Calculations on BeZnTe₂ [Pmn2₁, No. 31] with r²SCAN yield a calculated energy gap of 2.28 eV.